DFT results

Crystal & Space group & Method & Remark & Maximum zone-center phonon frequency (no LO-TO splitting) [cm-1] \\
\hline
ZrTi5N6 & C2/m & PET-MAD-S 1.6 (machine-learned potential) & without LO-TO splitting & 595 \\
Zn$_3$Be$_3$S$_4$Se$_2$ & Cm & SevenNet-0 (machine-learned potential) & without LO-TO splitting & 529 \\
Cu$_5$Ni$_2$ & C2/m & MACE-MPA-0 (machine-learned potential) & without LO-TO splitting & 232 \\
AuLi$_2$P & P6$_3$/mmc & DFT-PBE & without LO-TO splitting & 424 \\
ordered CuIn$_{0.5}$Ga$_{0.5}$O$_2$ & P-3m1 & MACE-MPA-0 (machine-learned potential) & without LO-TO splitting & 658 \\
AgOsYLu & F-43m & PET-MAD-S 1.6 (machine-learned potential) & without LO-TO splitting & 167 \\
Fe$_2$Ru & Fmmm & PET-OMat-S (machine-learned potential) & without LO-TO splitting & 281 \\
NbTaC & P3m1 & DFT-r2SCAN & without LO-TO splitting & 635 \\